First-principles data

With r2SCAN+rVV10, we obtain for SnSb4Se7 in P-3m1 a volume of 27.1 Å³ per atom.